r2SCAN gives Hf₅Ge₂Si₃O₂₀ in I4̄ a computed bandgap of 5.2 eV. HSE06 with spin-orbit coupling predicts that CdSiAs₂ in Pna2₁ has a computed bandgap of 1.5 eV. Measurements on CdSiAs2 (chalcopyrite, I-42d) find a band gap of 1.55 eV. HSE06 gives UGdLaO₆ in P2₁/m a computed bandgap of 3.2 eV. r2SCANh predicts that InMg₁₁Se₄S₈ in P1 (nonmagnetic calculation) has a computed bandgap of 1.4 eV. HSE06 predicts that Zr₆GaN₄ in Cmcm has a computed bandgap of 0.0 eV. r2SCAN predicts that SrLi₂C₃ in I4/mmm has a computed bandgap of 1.3 eV. G0W0 with spin-orbit coupling gives Y₃O₄HSe in R3̄m a computed bandgap of 3.8 eV. DD-r2SCANH with spin-orbit coupling predicts that BeZn₃Te₄ in P4̄3m has a computed bandgap of 2.7 eV. r2SCAN+rVV10 gives PdSiS in Pca2₁ a computed bandgap of 0.7 eV. G0W0 with spin-orbit coupling predicts that cinnabar HgTe has a computed bandgap of 0.9 eV. In experiments on HgTe (zincblende, F-43m), the band gap is 0.0 eV (298 K, zero-gap, direct). G0W0 with spin-orbit coupling predicts that GeSe₂O₈ in P3̄ has a computed bandgap of 5.2 eV. HSE06 gives V₂TiO₇ in C2/c a computed bandgap of 3.7 eV. r2SCAN gives PaDyO₄ in P4₂/mmc (remark: 4f levels left out) a computed bandgap of 3.0 eV. r2SCAN+rVV10 gives Co3Zn2Ga3 in C2/m a computed bandgap of 0.0 eV. r2SCANh predicts that TcHg₃Mg₈Te₁₂ in P1 has a computed bandgap of 2.0 eV. HSE06 predicts that Nb₆Mg₃O₁₁ in P3̄m1 has a computed bandgap of 1.2 eV. HSE06 predicts that In₂Te₂Se in Cc has a computed bandgap of 1.7 eV. DD-r2SCANH with spin-orbit coupling gives defect chalcopyrite Ga₂ZnS₄ a computed bandgap of 4.1 eV. r2SCAN+rVV10 predicts that Nb₃CsO₆ in P6̄2m has a computed bandgap of 0.3 eV. r2SCAN predicts that Mg3Be8Al6Ge2N16 in P-3m1 has a computed bandgap of 2.6 eV. HSE06 gives Al₃NiSi₂O₁₀ in P1̄ a computed bandgap of 2.9 eV. r2SCAN+rVV10 predicts that Sr₂PBr in R3̄m has a computed bandgap of 1.8 eV. r2SCAN predicts that OsRe₃ZrY in R3m has a computed bandgap of 0.0 eV. HSE06 gives SiCl₂ in Pnma a computed bandgap of 2.8 eV. HSE06 gives Zn₅Mg₂O₇ in P2₁ a computed bandgap of 3.3 eV. DD-r2SCANH with spin-orbit coupling gives Cd₁₂Hg₅GeSe₆S₁₂ in Cm a computed bandgap of 1.8 eV. HSE06 predicts that SiC in Pnnm has a computed bandgap of 3.2 eV. In experiments on SiC (2H, P63mc), the band gap is 3.33 eV. HSE06 gives AgHF₂ in P4/mbm a computed bandgap of 3.4 eV. HSE06 predicts that Be₄CuTe₃SeI in P1 has a computed bandgap of 2.7 eV. HSE06 gives LiAlGe2P4 in I-4 a computed bandgap of 2.0 eV. DD-RSH-CAM with spin-orbit coupling predicts that Ca3BiI3 in P21/m has a computed bandgap of 2.0 eV. HSE06 gives AlSrLi₃O₄ in P1̄ a computed bandgap of 6.3 eV.